First-principles data

Compound & System & Method & Remark & F 1s core ionization energy (relative to the vacuum level of the surface with no adsorbate, calibrated using one experimental peak) [eV] \\
\hline
fluorinated monoclinic HfO2(001), with 7.6 bridging F per nm² & F atom (bonded to Hf of the surface; F-surface Hf 1.90 Å) of reacted NF3 (split into NO (with O from the slab, with no bond to the surface) and 3 × F (on Hf)), coverage 0.95 per nm² & HSE06 ΔSCF on r2SCAN+rVV10 geometries & its lab check passed, but had no case like this; one of several forms of this termination; the surface is metastable, as it has a lower form; other products may be lower & 689.70 \\